Relaxed structures from a DFT study of the reaction O-H* + (O)2Zr(NMe2)2* → (O)3Zr(NMe2)* + HNMe2 (later ligand exchange; following O-H* + Zr(NMe2)4 → O-Zr(NMe2)3* + HNMe2 and then O-H* + O-Zr(NMe2)3* → (O)2Zr(NMe2)2* + HNMe2; the grafted Zr is bonded to two O and one OH of the surface) on hydroxylated α-Al2O3(0001), with 15.3 bridging OH per nm²

They can include metastable forms, forms that only their symmetry keeps from distorting, and reference structures, such as a clean host or a free molecule. Many lattices were held, and may come from another functional. Learned potentials proposed many of the starting structures, and made any amorphous part.

A slab (49 Al, 4 C, 31 H, 2 N, 84 O and 1 Zr atoms), relaxed in r2SCAN+rVV10 with the first 35 atoms held:
171
Lattice="12.5758 0 0 -6.2879 10.891 0 0 0 25" pbc="T T F"
Al 0.001 0 6
Al 8.085 1.556 6
Al 3.594 3.112 6
Al -0.897 4.668 6
Al 7.187 6.224 6
Al 2.696 7.78 6
Al -1.796 9.335 6
O 11.002 0.59 6.137
O 1.299 1.069 6.137
O 3.871 1.453 6.137
O 6.511 2.146 6.137
O 9.383 2.625 6.137
O -0.621 3.009 6.137
O 2.019 3.702 6.137
O 4.892 4.181 6.137
O 7.464 4.565 6.137
O -2.472 5.258 6.137
O 0.401 5.737 6.137
O 2.972 6.121 6.137
O 5.612 6.814 6.137
O -4.091 7.293 6.137
O -1.519 7.677 6.137
O 1.121 8.369 6.137
O 3.994 8.848 6.137
O 6.565 9.233 6.137
O -3.37 9.925 6.137
O -0.498 10.404 6.137
O 2.074 10.788 6.137
Al 5.39 1.038 7.002
Al 0.899 2.594 7.002
Al 8.984 4.149 7.002
Al 4.492 5.705 7.002
Al 0.001 7.261 7.002
Al -4.49 8.817 7.002
Al 3.594 10.373 7.002
Al 2.695 0.521 7.278
Al 10.781 2.076 7.278
Al 6.288 3.632 7.278
Al 1.798 5.187 7.28
Al -2.695 6.741 7.278
Al 5.39 8.297 7.279
Al 0.9 9.854 7.278
O 4.279 0.065 8.279
O 6.788 0.557 8.278
O 9.6 0.932 8.275
O -0.215 1.623 8.276
O 2.297 2.115 8.274
O 5.107 2.486 8.276
O 7.868 3.178 8.278
O 10.379 3.674 8.276
O 0.615 4.045 8.275
O 3.377 4.735 8.277
O 5.889 5.227 8.274
O 8.699 5.599 8.277
O -1.116 6.292 8.282
O 1.396 6.784 8.278
O 4.208 7.155 8.277
O 6.973 7.846 8.279
O -3.092 8.335 8.278
O -0.285 8.71 8.28
O 2.48 9.401 8.279
O 4.994 9.895 8.276
O -4.771 10.266 8.275
Al 0.007 0.002 9.147
Al 8.089 1.557 9.146
Al 3.591 3.113 9.149
Al -0.895 4.667 9.149
Al 7.185 6.22 9.15
Al -1.797 9.332 9.138
Al 2.696 7.776 9.153
Al 5.387 1.04 9.605
Al 0.897 2.602 9.61
Al 8.978 4.153 9.607
Al 4.484 5.705 9.61
Al -0.002 7.255 9.614
Al -4.494 8.811 9.606
Al 3.601 10.371 9.601
O -0.636 3.23 10.447
O 8.37 0.126 10.451
O 11.189 0.477 10.46
O 1.112 0.966 10.458
O 3.869 1.674 10.456
O 6.696 2.027 10.465
O 9.194 2.521 10.46
O 2.204 3.593 10.462
O 4.71 4.07 10.453
O 7.457 4.786 10.458
O -2.292 5.15 10.469
O 0.204 5.632 10.468
O 2.965 6.346 10.461
O 5.798 6.702 10.457
O 8.299 7.182 10.464
O -1.519 7.898 10.487
O 1.299 8.266 10.463
O 3.808 8.742 10.459
O 6.568 9.459 10.458
O -3.184 9.817 10.451
O -0.676 10.293 10.47
Al 0.931 9.86 11.345
Al 2.692 0.523 11.379
Al 10.779 2.068 11.38
Al 6.286 3.627 11.382
Al 1.797 5.194 11.433
Al -2.702 6.727 11.408
Al 5.397 8.302 11.383
Al 12.555 0.023 11.715
Al 8.062 1.579 11.714
Al 3.571 3.135 11.71
Al -0.935 4.676 11.707
Al 7.15 6.243 11.716
Al 2.698 7.782 11.726
Al -1.828 9.353 11.687
O 4.248 7.323 12.542
O 6.954 0.418 12.61
H 4.806 0.624 12.63
O 9.6 1.093 12.561
O -0.422 1.546 12.616
O 2.446 1.999 12.595
H 0.325 2.172 12.636
O 5.113 2.64 12.556
O 7.655 3.092 12.624
O 10.523 3.539 12.605
H 8.412 3.705 12.644
O 0.603 4.234 12.553
O 3.177 4.643 12.608
O 6.033 5.104 12.603
O 8.682 5.761 12.564
O 1.607 6.697 12.637
O 6.768 7.772 12.617
O -2.968 8.237 12.576
H 7.524 8.386 12.622
O 2.272 9.315 12.61
O 5.14 9.785 12.597
H 3.028 9.929 12.648
O -4.768 10.442 12.566
O -2.212 10.87 12.607
H 3.904 5.285 12.659
O -1.359 6.187 12.67
O -0.294 8.901 12.652
H 7.414 0.141 13.41
H 2.816 1.748 13.445
H -1.639 3.263 13.429
H 6.428 4.821 13.432
H -0.225 9.493 13.413
H 5.516 9.496 13.433
H 9.77 1.369 13.463
H 5.274 2.905 13.463
H 0.691 4.448 13.513
H 8.859 5.952 13.484
H 4.401 7.507 13.469
H -2.791 8.066 13.503
H -4.625 10.74 13.466
Zr 0.063 6.925 13.811
H -1.848 9.626 14.67
H 2.608 5.229 15.022
N 0.518 5.301 15.107
N -0.344 8.307 15.398
H -1.552 5.12 15.455
H 1.861 3.749 15.636
C 1.787 4.852 15.638
C -1.232 9.44 15.556
H -0.683 10.38 15.762
H -0.613 3.67 15.861
C -0.595 4.775 15.87
H -1.918 9.3 16.41
H 1.122 7.314 16.55
C 0.429 8.156 16.62
H 1.939 5.177 16.682
H 1.022 9.061 16.841
H -0.566 5.089 16.927
H -0.219 7.98 17.497

A slab (49 Al, 4 C, 31 H, 2 N, 84 O and 1 Zr atoms), relaxed in r2SCAN+rVV10 with the first 35 atoms held:
171
Lattice="12.5758 0 0 -6.2879 10.891 0 0 0 25" pbc="T T F"
Al 0.001 0 6
Al 8.085 1.556 6
Al 3.594 3.112 6
Al -0.897 4.668 6
Al 7.187 6.224 6
Al 2.696 7.78 6
Al -1.796 9.335 6
O 11.002 0.59 6.137
O 1.299 1.069 6.137
O 3.871 1.453 6.137
O 6.511 2.146 6.137
O 9.383 2.625 6.137
O -0.621 3.009 6.137
O 2.019 3.702 6.137
O 4.892 4.181 6.137
O 7.464 4.565 6.137
O -2.472 5.258 6.137
O 0.401 5.737 6.137
O 2.972 6.121 6.137
O 5.612 6.814 6.137
O -4.091 7.293 6.137
O -1.519 7.677 6.137
O 1.121 8.369 6.137
O 3.994 8.848 6.137
O 6.565 9.233 6.137
O -3.37 9.925 6.137
O -0.498 10.404 6.137
O 2.074 10.788 6.137
Al 5.39 1.038 7.002
Al 0.899 2.594 7.002
Al 8.984 4.149 7.002
Al 4.492 5.705 7.002
Al 0.001 7.261 7.002
Al -4.49 8.817 7.002
Al 3.594 10.373 7.002
Al 2.696 0.519 7.279
Al 10.78 2.075 7.279
Al 6.289 3.63 7.278
Al 1.797 5.189 7.278
Al -2.694 6.742 7.278
Al 5.391 8.298 7.278
Al 0.899 9.854 7.279
O 4.275 0.068 8.281
O 6.786 0.558 8.277
O 9.599 0.932 8.278
O -0.215 1.626 8.28
O 2.295 2.118 8.28
O 5.105 2.486 8.278
O 7.87 3.174 8.279
O 10.383 3.669 8.278
O 0.615 4.045 8.281
O 3.376 4.734 8.278
O 5.89 5.226 8.273
O 8.7 5.596 8.275
O -1.115 6.291 8.279
O 1.396 6.782 8.276
O 4.21 7.156 8.273
O 6.973 7.845 8.278
O -3.094 8.337 8.275
O -0.285 8.711 8.277
O 2.482 9.403 8.276
O 4.994 9.896 8.274
O -4.773 10.269 8.275
Al 0.004 0.001 9.144
Al 3.593 3.115 9.147
Al -0.896 4.672 9.148
Al 7.19 6.219 9.149
Al 2.695 7.778 9.148
Al -1.796 9.332 9.148
Al 8.085 1.551 9.153
Al 5.385 1.036 9.608
Al 0.896 2.603 9.61
Al 8.977 4.143 9.606
Al 4.493 5.707 9.603
Al -0.002 7.266 9.617
Al -4.489 8.81 9.604
Al 3.592 10.373 9.604
O 2.98 6.355 10.448
O 8.361 0.122 10.458
O 11.188 0.474 10.463
O 1.109 0.967 10.465
O 3.859 1.681 10.466
O 6.692 2.028 10.465
O 9.197 2.516 10.468
O -0.623 3.229 10.473
O 2.191 3.603 10.48
O 4.707 4.071 10.452
O 7.458 4.781 10.456
O -2.292 5.143 10.458
O 0.205 5.638 10.476
O 5.804 6.697 10.455
O 8.299 7.178 10.459
O -1.53 7.898 10.465
O 1.313 8.27 10.451
O 3.821 8.746 10.454
O 6.569 9.455 10.455
O -3.186 9.816 10.455
O -0.688 10.296 10.464
Al 2.692 0.515 11.374
Al 10.781 2.06 11.39
Al 6.288 3.621 11.383
Al 1.82 5.238 11.405
Al -2.699 6.733 11.396
Al 5.406 8.291 11.38
Al 0.904 9.847 11.381
Al 8.06 1.564 11.724
Al 3.577 3.143 11.704
Al -0.956 4.676 11.704
Al 7.155 6.233 11.715
Al 2.716 7.819 11.716
Al -1.816 9.353 11.712
Al 6.259 10.885 11.709
O 4.256 7.317 12.535
O 6.926 0.429 12.596
O 9.608 1.086 12.565
O -0.413 1.516 12.631
H 0.423 2.005 12.609
O 2.399 2.043 12.614
O 5.101 2.647 12.564
O 7.657 3.086 12.625
O 10.539 3.524 12.611
H 8.408 3.704 12.64
O 0.588 4.453 12.647
O 3.17 4.641 12.609
O 6.036 5.098 12.603
O 8.686 5.752 12.555
O -1.383 6.181 12.647
O 1.659 6.713 12.62
O 6.779 7.764 12.615
O -2.98 8.237 12.574
H 7.548 8.361 12.616
O -0.281 8.865 12.579
O 2.282 9.333 12.611
O 5.145 9.765 12.602
H 3.016 9.971 12.647
O -4.765 10.447 12.556
O -2.233 10.883 12.617
H 4.813 0.604 12.651
H 3.888 5.291 12.689
H 0.957 3.732 13.162
H 7.265 0.13 13.445
H 2.792 1.752 13.444
H 6.44 4.817 13.429
H 5.533 9.472 13.431
H 9.762 1.341 13.475
H 5.258 2.938 13.463
H -1.649 3.289 13.459
H 8.887 5.936 13.472
H 4.396 7.509 13.462
H -2.747 8.025 13.48
H -0.142 9.14 13.534
H -4.597 10.669 13.472
Zr 0.121 6.754 13.792
H 1.999 4.404 14.877
N -0.069 8.476 15.12
H -2.072 9.118 15.136
N 0.242 5.426 15.404
H 1.976 8.068 15.409
H 0.725 3.359 15.567
C 1.194 4.363 15.618
C -1.192 9.09 15.791
C 1.136 8.558 15.921
H 1.444 9.604 16.093
H -0.982 10.138 16.066
H -1.472 6.276 16.274
C -0.74 5.48 16.459
H 1.662 4.434 16.616
H -1.302 4.533 16.552
H -1.478 8.571 16.724
H 1.026 8.074 16.907
H -0.291 5.679 17.449

A slab (49 Al, 4 C, 31 H, 2 N, 84 O and 1 Zr atoms), relaxed in r2SCAN+rVV10 with the first 35 atoms held:
171
Lattice="12.5758 0 0 -6.2879 10.891 0 0 0 25" pbc="T T F"
Al 0.001 0 6
Al 8.085 1.556 6
Al 3.594 3.112 6
Al -0.897 4.668 6
Al 7.187 6.224 6
Al 2.696 7.78 6
Al -1.796 9.335 6
O 11.002 0.59 6.137
O 1.299 1.069 6.137
O 3.871 1.453 6.137
O 6.511 2.146 6.137
O 9.383 2.625 6.137
O -0.621 3.009 6.137
O 2.019 3.702 6.137
O 4.892 4.181 6.137
O 7.464 4.565 6.137
O -2.472 5.258 6.137
O 0.401 5.737 6.137
O 2.972 6.121 6.137
O 5.612 6.814 6.137
O -4.091 7.293 6.137
O -1.519 7.677 6.137
O 1.121 8.369 6.137
O 3.994 8.848 6.137
O 6.565 9.233 6.137
O -3.37 9.925 6.137
O -0.498 10.404 6.137
O 2.074 10.788 6.137
Al 5.39 1.038 7.002
Al 0.899 2.594 7.002
Al 8.984 4.149 7.002
Al 4.492 5.705 7.002
Al 0.001 7.261 7.002
Al -4.49 8.817 7.002
Al 3.594 10.373 7.002
Al 2.696 0.519 7.28
Al 10.781 2.075 7.278
Al 6.288 3.632 7.279
Al 1.797 5.189 7.28
Al -2.695 6.742 7.278
Al 5.391 8.298 7.278
Al 0.899 9.854 7.278
O 4.277 0.068 8.284
O 6.785 0.558 8.279
O 9.601 0.932 8.275
O -0.214 1.623 8.28
O 2.296 2.119 8.283
O 5.104 2.487 8.28
O 7.868 3.175 8.279
O 10.382 3.668 8.274
O 0.613 4.043 8.278
O 3.374 4.735 8.279
O 5.888 5.225 8.275
O 8.697 5.596 8.274
O -1.116 6.293 8.277
O 1.395 6.783 8.276
O 4.209 7.157 8.273
O 6.974 7.845 8.279
O -3.092 8.335 8.277
O -0.286 8.713 8.275
O 2.484 9.404 8.274
O 4.995 9.896 8.273
O -4.771 10.267 8.276
Al 0.007 -0.001 9.145
Al 8.087 1.552 9.147
Al -0.9 4.673 9.14
Al 2.695 7.78 9.148
Al -1.794 9.33 9.146
Al 3.591 3.118 9.153
Al 7.188 6.219 9.151
Al 5.382 1.039 9.61
Al 0.9 2.602 9.611
Al 8.974 4.145 9.605
Al 4.487 5.71 9.607
Al 0 7.259 9.616
Al -4.489 8.807 9.607
Al 3.598 10.37 9.599
O 8.366 0.129 10.449
O 2.975 6.36 10.446
O 1.307 8.287 10.438
O 11.19 0.468 10.462
O 1.111 0.963 10.466
O 3.857 1.684 10.469
O 6.689 2.029 10.469
O 9.195 2.513 10.461
O -0.624 3.216 10.47
O 2.18 3.609 10.492
O 4.7 4.075 10.457
O 7.457 4.781 10.46
O -2.3 5.135 10.451
O 0.2 5.623 10.462
O 5.802 6.698 10.456
O 8.302 7.181 10.467
O -1.514 7.895 10.476
O 3.819 8.747 10.455
O 6.568 9.452 10.454
O -3.181 9.813 10.451
O -0.682 10.296 10.477
Al 2.695 0.516 11.375
Al 10.779 2.045 11.381
Al 6.28 3.626 11.388
Al 1.797 5.266 11.427
Al -2.703 6.729 11.421
Al 5.404 8.289 11.386
Al 0.925 9.859 11.355
Al 8.061 1.58 11.714
Al 3.563 3.158 11.712
Al -0.955 4.641 11.684
Al 7.154 6.233 11.718
Al 2.706 7.82 11.719
Al -1.831 9.334 11.703
Al 6.267 10.879 11.713
O 4.244 7.317 12.54
O -4.753 10.44 12.546
O 6.951 0.428 12.615
H 4.803 0.63 12.63
O 9.601 1.08 12.561
O -0.416 1.508 12.632
H 0.418 2.003 12.619
O 2.395 2.043 12.615
O 5.091 2.646 12.566
O 7.652 3.089 12.626
O 10.53 3.501 12.598
O 3.145 4.654 12.618
O 6.029 5.098 12.603
O 8.672 5.759 12.588
O -1.383 6.121 12.606
O 1.587 6.762 12.569
O 6.776 7.762 12.618
O -2.916 8.214 12.625
H 7.553 8.349 12.636
O -0.253 8.89 12.648
O 2.294 9.349 12.605
O 5.146 9.764 12.603
H 3.042 9.973 12.626
O -2.218 10.879 12.609
H 8.394 3.719 12.662
O 0.561 4.461 12.694
H 3.856 5.309 12.713
H 1.007 3.752 13.166
H 7.424 0.138 13.402
H -1.65 3.247 13.436
H 6.44 4.822 13.428
H -0.284 9.499 13.398
H 5.521 9.469 13.437
H 9.762 1.354 13.465
H 2.771 1.757 13.454
H 5.255 2.923 13.469
H 8.827 6.099 13.472
H 4.376 7.502 13.47
H -2.471 8.062 13.499
H -4.547 10.583 13.469
Zr 0.028 6.771 13.781
N -1.315 7.968 15.015
H -0.723 10.005 15.038
H 0.282 3.714 15.299
H 2.037 3.994 15.412
N 0.822 5.731 15.402
H -2.086 6.043 15.417
C -1.345 9.289 15.593
H -2.362 9.72 15.609
H 1.643 7.654 15.658
C 1.046 4.357 15.75
C -2.096 7.061 15.835
H 2.81 6.333 15.85
H -3.156 7.375 15.893
C 1.759 6.621 16.039
H -0.975 9.298 16.634
H 0.997 4.19 16.84
H -1.718 6.978 16.868
H 1.621 6.69 17.132

A slab (49 Al, 4 C, 31 H, 2 N, 84 O and 1 Zr atoms), relaxed in r2SCAN+rVV10 with the first 35 atoms held:
171
Lattice="12.5758 0 0 -6.2879 10.891 0 0 0 25" pbc="T T F"
Al 0.001 0 6
Al 8.085 1.556 6
Al 3.594 3.112 6
Al -0.897 4.668 6
Al 7.187 6.224 6
Al 2.696 7.78 6
Al -1.796 9.335 6
O 11.002 0.59 6.137
O 1.299 1.069 6.137
O 3.871 1.453 6.137
O 6.511 2.146 6.137
O 9.383 2.625 6.137
O -0.621 3.009 6.137
O 2.019 3.702 6.137
O 4.892 4.181 6.137
O 7.464 4.565 6.137
O -2.472 5.258 6.137
O 0.401 5.737 6.137
O 2.972 6.121 6.137
O 5.612 6.814 6.137
O -4.091 7.293 6.137
O -1.519 7.677 6.137
O 1.121 8.369 6.137
O 3.994 8.848 6.137
O 6.565 9.233 6.137
O -3.37 9.925 6.137
O -0.498 10.404 6.137
O 2.074 10.788 6.137
Al 5.39 1.038 7.002
Al 0.899 2.594 7.002
Al 8.984 4.149 7.002
Al 4.492 5.705 7.002
Al 0.001 7.261 7.002
Al -4.49 8.817 7.002
Al 3.594 10.373 7.002
Al 2.695 0.521 7.278
Al 10.781 2.076 7.278
Al 6.288 3.632 7.279
Al 1.798 5.187 7.281
Al -2.695 6.74 7.278
Al 5.39 8.298 7.28
Al 0.9 9.854 7.278
O 4.278 0.066 8.277
O 6.788 0.558 8.277
O 9.6 0.932 8.275
O -0.214 1.623 8.276
O 2.297 2.115 8.275
O 5.106 2.486 8.277
O 7.868 3.179 8.278
O 10.379 3.674 8.276
O 0.616 4.046 8.277
O 3.377 4.735 8.279
O 5.889 5.227 8.275
O 8.699 5.6 8.278
O -1.116 6.291 8.282
O 1.395 6.783 8.28
O 4.207 7.155 8.278
O 6.972 7.846 8.28
O -3.092 8.335 8.277
O -0.285 8.71 8.279
O 2.479 9.401 8.279
O 4.993 9.894 8.276
O -4.772 10.266 8.275
Al 0.007 0.002 9.147
Al 8.089 1.557 9.145
Al -0.895 4.667 9.149
Al -1.796 9.333 9.134
Al 3.592 3.112 9.152
Al 7.185 6.22 9.151
Al 2.695 7.776 9.153
Al 5.388 1.041 9.604
Al 0.898 2.601 9.611
Al 8.978 4.153 9.607
Al 4.483 5.704 9.612
Al -0.003 7.255 9.614
Al -4.494 8.811 9.606
Al 3.599 10.371 9.601
O -0.635 3.229 10.445
O -3.184 9.817 10.449
O 8.369 0.126 10.451
O 11.189 0.476 10.46
O 1.114 0.965 10.459
O 3.871 1.673 10.459
O 6.696 2.031 10.462
O 9.194 2.52 10.459
O 2.204 3.59 10.465
O 4.708 4.071 10.456
O 7.459 4.788 10.46
O -2.294 5.149 10.472
O 0.203 5.634 10.472
O 2.964 6.345 10.465
O 5.797 6.703 10.459
O 8.298 7.184 10.467
O -1.522 7.893 10.482
O 1.299 8.266 10.466
O 3.808 8.743 10.459
O 6.569 9.459 10.459
O -0.678 10.293 10.461
Al 2.697 0.519 11.383
Al 10.779 2.066 11.376
Al 6.286 3.627 11.384
Al 1.798 5.19 11.435
Al -2.705 6.726 11.414
Al 5.397 8.304 11.383
Al 0.926 9.863 11.353
Al 12.558 0.023 11.715
Al 8.064 1.581 11.713
Al 3.573 3.135 11.715
Al -0.936 4.672 11.708
Al 7.148 6.244 11.717
Al 2.698 7.786 11.723
Al -1.828 9.348 11.677
O 4.246 7.325 12.544
O 6.943 0.431 12.594
H 4.817 0.611 12.63
O 9.599 1.089 12.56
O -0.421 1.544 12.617
O 2.455 1.99 12.603
H 0.325 2.172 12.636
O 5.114 2.644 12.56
O 7.658 3.094 12.624
O 10.523 3.531 12.6
H 8.413 3.708 12.649
O 0.603 4.237 12.553
O 3.172 4.638 12.618
O 6.033 5.104 12.605
O 8.677 5.766 12.574
O 1.614 6.696 12.643
O 6.768 7.773 12.62
O -2.96 8.239 12.581
H 7.523 8.387 12.624
O -0.28 8.904 12.622
O 2.275 9.318 12.614
O 5.142 9.786 12.599
H 3.03 9.934 12.649
O -4.765 10.439 12.566
O -2.203 10.858 12.617
H 3.899 5.28 12.674
O -1.369 6.177 12.68
H 7.356 0.166 13.421
H 2.844 1.73 13.443
H -1.636 3.248 13.42
H 6.435 4.821 13.431
H -0.336 9.461 13.412
H 5.524 9.492 13.43
H 9.772 1.366 13.461
H 5.271 2.92 13.464
H 0.694 4.435 13.52
H 8.845 6.008 13.485
H 4.394 7.508 13.472
H -2.744 8.11 13.507
H -4.622 10.74 13.464
Zr 0.069 6.907 13.8
N 0.36 5.242 15.102
H 1.186 9.727 15.05
H -1.625 4.569 15.178
H 2.399 5.705 15.298
N -0.339 8.319 15.33
H -0.35 10.431 15.64
H -0.423 3.347 15.655
C -0.67 4.425 15.7
C 0.319 9.549 15.7
H 1.98 4.077 15.824
C 1.622 5.121 15.805
H -1.872 7.027 15.972
C -1.379 7.965 16.268
H -2.166 8.738 16.335
H 0.701 9.518 16.735
H -0.838 4.666 16.764
H 1.554 5.466 16.851
H -0.993 7.808 17.291

A slab (49 Al, 4 C, 31 H, 2 N, 84 O and 1 Zr atoms), relaxed in r2SCAN+rVV10 with the first 35 atoms held:
171
Lattice="12.5758 0 0 -6.2879 10.891 0 0 0 25" pbc="T T F"
Al 0.001 0 6
Al 8.085 1.556 6
Al 3.594 3.112 6
Al -0.897 4.668 6
Al 7.187 6.224 6
Al 2.696 7.78 6
Al -1.796 9.335 6
O 11.002 0.59 6.137
O 1.299 1.069 6.137
O 3.871 1.453 6.137
O 6.511 2.146 6.137
O 9.383 2.625 6.137
O -0.621 3.009 6.137
O 2.019 3.702 6.137
O 4.892 4.181 6.137
O 7.464 4.565 6.137
O -2.472 5.258 6.137
O 0.401 5.737 6.137
O 2.972 6.121 6.137
O 5.612 6.814 6.137
O -4.091 7.293 6.137
O -1.519 7.677 6.137
O 1.121 8.369 6.137
O 3.994 8.848 6.137
O 6.565 9.233 6.137
O -3.37 9.925 6.137
O -0.498 10.404 6.137
O 2.074 10.788 6.137
Al 5.39 1.038 7.002
Al 0.899 2.594 7.002
Al 8.984 4.149 7.002
Al 4.492 5.705 7.002
Al 0.001 7.261 7.002
Al -4.49 8.817 7.002
Al 3.594 10.373 7.002
Al 2.695 0.52 7.278
Al 10.78 2.075 7.279
Al 6.288 3.631 7.278
Al 1.798 5.187 7.279
Al -2.694 6.741 7.278
Al 5.39 8.298 7.278
Al 0.899 9.854 7.278
O 4.277 0.067 8.277
O 6.788 0.558 8.277
O 9.599 0.932 8.277
O -0.215 1.624 8.278
O 2.296 2.116 8.275
O 5.107 2.487 8.276
O 7.869 3.178 8.279
O 10.38 3.673 8.278
O 0.615 4.046 8.278
O 3.378 4.735 8.278
O 5.89 5.227 8.274
O 8.7 5.599 8.278
O -1.115 6.291 8.283
O 1.395 6.782 8.278
O 4.208 7.155 8.276
O 6.972 7.846 8.279
O -3.092 8.336 8.277
O -0.285 8.709 8.279
O 2.48 9.401 8.278
O 4.993 9.895 8.276
O -4.773 10.267 8.275
Al 0.006 0.002 9.147
Al 8.087 1.556 9.15
Al 3.593 3.112 9.149
Al -0.895 4.668 9.15
Al 7.187 6.22 9.149
Al 2.694 7.776 9.148
Al -1.796 9.334 9.14
Al 5.388 1.04 9.605
Al 0.897 2.6 9.61
Al 8.978 4.15 9.607
Al 4.488 5.704 9.608
Al -0.003 7.258 9.614
Al -4.493 8.813 9.605
Al 3.596 10.373 9.603
O 8.366 0.123 10.455
O 11.189 0.477 10.461
O 1.112 0.966 10.46
O 3.869 1.675 10.459
O 6.696 2.029 10.464
O 9.194 2.519 10.464
O -0.632 3.232 10.454
O 2.203 3.592 10.464
O 4.709 4.071 10.455
O 7.459 4.786 10.459
O -2.291 5.149 10.471
O 0.205 5.634 10.476
O 2.97 6.345 10.458
O 5.799 6.702 10.458
O 8.297 7.182 10.462
O -1.526 7.895 10.478
O 1.303 8.265 10.461
O 3.813 8.743 10.456
O 6.57 9.459 10.459
O -3.185 9.82 10.451
O -0.682 10.294 10.46
Al 2.695 0.521 11.383
Al 10.778 2.066 11.381
Al 6.288 3.625 11.384
Al 1.806 5.189 11.42
Al -2.705 6.731 11.401
Al 5.401 8.303 11.381
Al 0.915 9.858 11.364
Al 12.556 0.023 11.714
Al 8.062 1.572 11.721
Al 3.575 3.133 11.711
Al -0.939 4.676 11.711
Al 7.15 6.241 11.715
Al 2.709 7.792 11.711
Al -1.824 9.359 11.693
O 4.25 7.324 12.542
O 6.935 0.428 12.59
H 4.815 0.602 12.648
O 9.603 1.088 12.562
O -0.42 1.545 12.619
O 2.444 2.001 12.597
H 0.334 2.161 12.633
O 5.113 2.646 12.562
O 7.659 3.09 12.627
O 10.525 3.536 12.609
H 8.417 3.701 12.644
O 0.604 4.253 12.565
O 3.174 4.637 12.614
O 6.037 5.103 12.607
O 8.683 5.763 12.564
O 1.636 6.688 12.631
O 6.772 7.772 12.618
O -2.974 8.239 12.562
H 7.527 8.388 12.612
O -0.29 8.899 12.603
O 2.27 9.31 12.613
O 5.145 9.783 12.601
O -4.769 10.442 12.569
O -2.219 10.866 12.619
H 3.899 5.281 12.671
O -1.367 6.186 12.677
H 3.012 9.939 12.661
H 7.279 0.146 13.443
H 2.824 1.749 13.443
H -1.637 3.252 13.43
H 6.445 4.814 13.428
H 5.543 9.486 13.425
H 9.771 1.349 13.468
H 5.262 2.929 13.465
H 0.72 4.436 13.519
H 8.866 5.963 13.482
H 4.393 7.522 13.467
H -2.835 8.094 13.498
H -0.211 9.291 13.521
H -4.624 10.751 13.465
Zr 0.091 6.938 13.75
N 0.4 5.407 15.184
N -0.077 8.595 15.165
H 2.491 5.552 15.252
H -2.164 8.827 15.328
H -1.653 4.985 15.353
H 2.01 8.454 15.375
H -0.593 3.643 15.827
H 1.86 3.991 15.785
C -0.702 4.743 15.847
C 1.67 5.08 15.8
C 1.12 8.682 15.979
C -1.261 8.835 15.956
H 1.269 9.698 16.383
H -1.237 9.825 16.441
H 1.105 7.988 16.838
H -1.404 8.089 16.761
H -0.796 5.031 16.908
H 1.72 5.401 16.854
